Calculated properties

| crystal | system | method | remark | V(r = 0.5 Å) [eV] | V(r = 0.6 Å) [eV] | V(r = 0.7 Å) [eV] | V(r = 0.8 Å) [eV] | V(r = 0.9 Å) [eV] | V(r = 1 Å) [eV] |
|---|---|---|---|---|---|---|---|---|---|
| two-atom system of uncharged K and Cr in free space | lowest electronic state found, relative to the separate atoms | scalar-relativistic r2SCAN | not checked against measurements | 909.2 | 532.4 | 305.6 | 179.2 | 113.8 | 75.79 |